DFT results

At the HSE06 on r2SCAN geometries level, an O atom (bonded to 3 In; 3.00 Å from the defect) at interstitial H (charge -1; as H on metal; nearest metals In at 1.8 Å, Zn at 2.7 Å, Zn at 2.7 Å, Ga at 2.9 Å and Ga at 3.3 Å) in low-density a-InGaZnO4 (ρ = 5.24 g/cm³) (remark: such values missed their lab check; a learned potential made the glass; usually not the lowest form at this charge) shows a quadrupole coupling C_Q of ¹⁷O of 6.84 MHz.